Simulation summary

With PBEsol ΔSCF on r²SCAN+rVV10 geometries, we obtain for a C atom (bonded to 3 H and Si) of intact adsorbed SiH3Me on uncovered (111) face of copper (areal coverage of 1.14 per square nanometer) (remark: not checked against measurements) a core-level C 1s binding-energy shift (relative to C bonded to 3 H and Si in gaseous SiH3Me, after adding the adsorbate-free surface's work function) of -1.56 eV.
Calculations on the SiH2Cl2/Ge(100) adsorption system, bare p(2×2) substrate with buckled dimers (not dissociated, surface concentration 0.78E14 cm-2) with r²SCAN+rVV10 (remark: at best metastable, as a reacted form is lower in r2SCAN+rVV10) yield a surface preparation energy (distortion to the adsorption geometry) of 0.01 eV, an energy cost of distorting the adsorbate from its free geometry to its adsorbed geometry of 0.01 eV, an adsorbate-surface interaction energy E_int at the adsorbed geometry of -0.46 eV, an E_ads,nl (nonlocal dispersion part of the adsorption energy) of -0.24 eV, a ZPE change on adsorption of 0.01 eV and a highest harmonic vibrational frequency of the adsorbate of 2292 cm^-1.
Calculations on Ag at the coincidence interface of Ru(0001) with β-Si3N4(0001) (one solute atom per 1.58 nm², with Si3N4 strained 2.6% and 2.6% to fit a 25:3 surface-cell match at 30° rotation) with r2SCAN meta-GGA (remark: not checked against measurements; an idealized interface, with no sites tried inside the Si3N4; may not be fully relaxed; includes a transfer of charge that parted faces wouldn't have) yield a free-surface segregation energy of a substitutional solute in bulk ruthenium, segregated to the Si3N4 fracture surface (negative if bound) of -1.34 eV.
With r²SCAN+rVV10, we obtain for few-layer GaSe (3 layers, stacking order AbbA-BccB-CaaC) (site letters run upward through the stack, cations lowercase and anions uppercase) (remark: not checked against measurements) a mean on-site electrostatic potential of layer 2 with respect to that of layer 1 (layers labeled from the bottom) of -11.0 mV, an interlayer electron transfer from layer 1 up to layer 2 of 0.60 ×10¹² cm⁻², a mean on-site electrostatic potential of layer 3 with respect to that of layer 2 (layers labeled from the bottom) of -24.4 mV and an interlayer electron transfer from layer 2 up to layer 3 of 0.70 ×10¹² cm⁻².